Simulation summary

Q: What does RPBE ΔSCF on r2SCAN+rVV10 geometries give for a C atom (in C5H13O2Si; bonded to 2 H and 2 C) of reacted Si(nPr)(OMe)3 (split into C5H13O2Si (on Mo) and CH3O (on Mo)) on clean Mo(110) (surface coverage 0.65 nm⁻²) (remark: not checked against measurements; other products may be lower)?
A: The core-level C 1s binding-energy shift (relative to C bonded to 2 H and 2 C in gaseous Si(nPr)(OMe)3, after adding the adsorbate-free surface's work function) is -1.01 eV.

Task: estimate the HSE06 ΔSCF on r2SCAN+rVV10 geometries result for a C atom (in C6H17HfN2O2; bonded to 3 H and C; one of 2 alike) of the adsorbed product of the step O-Hf(NEtMe)3* + H2O2 → O-Hf(NEtMe)2(OOH)* + HNEtMe (earlier: Hf(NEtMe)4 binds at O-H and loses NEtMe as HNEtMe) on SiO2(101) (α-cristobalite, single SiOH: 4.9 nm⁻²) (surface coverage 0.61 nm⁻²) (remark: not checked against measurements; the product may have lower forms).
Answer: C 1s BE shift referenced to C attached to 3 H and one C in TEMAHf vapor -0.37 eV

Task: estimate the r2SCAN ΔSCF on r2SCAN+rVV10 geometries result for a C atom (bonded to H, O and C) of intact adsorbed benzaldehyde on a-HfO2 with OH coverage of 6.7 nm⁻² (surface coverage 0.84 nm⁻²) (remark: not checked against measurements; one small patch, and a learned potential made the glass; less sure, as electrons probably drifted into a level that the hole pulls down).
Answer: core-level C 1s binding-energy shift (relative to C bonded to H, O and C in gaseous benzaldehyde) -1.00 eV and final-state (screening) part of the C 1s shift (relative to C bonded to H, O and C in gaseous benzaldehyde) -1.63 eV

Task: estimate the r2SCAN ΔSCF on r2SCAN+rVV10 geometries result for a C atom (in C3H9Si; bonded to 3 H and Si) of reacted SiHMe3 (split into C3H9Si (on Ru) and H (on Ru)) on clean Ru(0001) (surface coverage 0.99 nm⁻²) (remark: not checked against measurements; other products may be lower).
Answer: core-level C 1s binding-energy shift (relative to C bonded to 3 H and Si in gaseous SiHMe3, after adding the adsorbate-free surface's work function) -1.30 eV, initial-state part of the C 1s shift (relative to C bonded to 3 H and Si in gaseous SiHMe3, after adding the adsorbate-free surface's work function) 0.89 eV and final-state (screening) part of the C 1s shift (relative to C bonded to 3 H and Si in gaseous SiHMe3, after adding the adsorbate-free surface's work function) -2.19 eV